First-principles data

When ZrSi5N8 (space group Pm) is calculated with PBE (remark: doubtful: it includes the strain energy of another functional's geometry), the formation energy is -1.0 eV/atom. When orthorhombic Zr2NbRu3Si3 (space group Amm2, orthorhombic) is calculated with revTPSS (remark: doubtful: it includes the strain energy of another functional's geometry), the formation energy is -0.9 eV/atom. When rhombohedral CdGeP2 (space group R3m, rhombohedral) is calculated with r2SCAN+rVV10 (remark: doubtful: it includes the strain energy of another functional's geometry), the formation energy is 0.0 eV/atom. In experiments on CdGeP2 (I-42d), the formation enthalpy is -97.2 kJ/mol. When tetragonal Zn7S5Se2 (space group I-4m2, tetragonal) is calculated with PBE+D3, the formation energy is -0.7 eV/atom. When tetragonal TiGe2TaO6 (space group P4/mmm, tetragonal) is calculated with PBEsol, the formation energy is -2.0 eV/atom. We ran LDA on SrSnS2 (space group P21/c) and found that its formation energy is -1.4 eV/atom. When GaAlNAs (space group P3m1) is calculated with PET-OMat-S (machine-learned potential), the formation energy is -0.3 eV/atom. When orthorhombic Zn2CrGe2 (space group Imm2, orthorhombic) is calculated with BLYP (remark: doubtful: it relaxed to a cell whose proportions differ from the given one's by over 8%), the formation energy is 0.1 eV/atom. We ran AM05 on trigonal Zn3SeTe2 (space group P3m1, trigonal) (remark: doubtful: it includes the strain energy of another functional's geometry) and found that its formation energy is -0.5 eV/atom. When HfRuNiSi2 (space group I-4m2) is calculated with rSCAN (remark: doubtful: it includes the strain energy of another functional's geometry), the formation energy is -0.8 eV/atom. We ran PBE on rhombohedral Hf2ZrN2 (space group R3m, rhombohedral) and found that its formation energy is -1.5 eV/atom. When orthorhombic Zr2Mo2InTe8 (space group Imm2, orthorhombic) is calculated with PBEsol (remark: doubtful: it includes the strain energy of another functional's geometry), the formation energy is -0.5 eV/atom.